DFT results

At the r2SCAN meta-GGA level, a (1 0 0) slab of Mg30CdZnO32 in P4/mmm, no. 123 (outermost layer Mg8O8, subsurface Mg8O8 and Mg8O8, from the bulk band edges) shows an electron affinity χ of 0.4 eV. According to HSE06 hybrid DFT, a (0 1 0) slab of ordered Sr0.25Ca0.75Te in Cmmm, no. 65 (outermost layer SrCaTe2, subsurface Ca2Te2, from the bulk band edges) has an ionization potential of 4.7 eV. According to HSE06 hybrid DFT, a (1 1 0) slab of spinel MnSc2S4 (outermost layer half a layer of S, subsurface half a layer of Sc, half a layer of S and MnScS2, from the bulk band edges) has an electron affinity χ of 4.3 eV. According to r2SCAN meta-GGA, a (1 0 1) slab of Bi2O2Te in I4/mmm, no. 139 (outermost layer half a layer of Te, subsurface O) has a scalar surface stress ½ Tr f (positive if tensile) of -1.0 N/m. At the r2SCAN+rVV10 with HSE06 band edges level, the Va_Se defect in ordered CdSe0.8S0.2 in P3m1, no. 156 (1b site (1/3, 2/3, 0.82)) (remark: further charges may be stable) shows a charge-state transition level (2+/0) referenced to the VBM of 0.73 eV and a charge-state transition level (2+/0) under the CBM of 0.84 eV. At the HSE06 hybrid DFT level, a (0001) slab of SrAg2Te2 in P-3m1, no. 164 (outermost layer Ag, subsurface Te, from the bulk band edges) shows an electron affinity χ of 3.4 eV. At the HSE06 hybrid DFT level, the Co_Mg defect in ordered Mg0.75Zn0.25O in Cm, no. 8 (Wyckoff position 2a (0.25, 0, 0.92)) shows a charge-state transition level (1+/0) referenced to the VBM of 1.51 eV and a charge-state transition level (1+/0) under the CBM of 2.81 eV. At the r2SCAN meta-GGA level, a (0001) slab of Hf8C5N3 in R-3m, no. 166 (outermost layer 2 N (out of CN3), subsurface 4 Hf) shows a vacuum work function of 5.1 eV. At the DD-RSH-CAM level, the Va_O defect in C22H24N4O4Zn in P-1, no. 2 (site multiplicity 2, Wyckoff letter i, coordinates 0.12, 0.82, 0.14) shows a charge-state transition level (2+/0) referenced to the VBM of 1.58 eV and a charge-state transition level (2+/0) under the CBM of 2.98 eV. At the r2SCAN+rVV10 level, the (010) surface of C9H7NaO7 in P-1 (ending in H over O) shows a surface energy σ of 0.2 J/m2. According to HSE06 hybrid DFT, the Mg_Al defect in ordered In0.75Al0.25Sb in I-42m, no. 121 has a charge-state transition level (0/1-) referenced to the VBM of 0.02 eV and a charge-state transition level (0/1-) under the CBM of 0.81 eV. At the r2SCAN meta-GGA level, a (01-12) slab of Sr3CoIrO6 in R-3c, no. 167 (outermost layer half a layer of SrCo, subsurface O) shows a vacuum work function of 2.7 eV.